DFT results

Calculations on tetragonal Ba2ZrTiO6 (P4/mmm, #123) (uniaxial strain ε = +1.6% along [110]) with r²SCAN yield a volume of 14 Å³/atom.
Calculations on a sheet of Pt4SeS7 (+2% biaxial strain in its plane) with GGA-PBE (remark: doubtful) yield an electron affinity of 4.8 eV.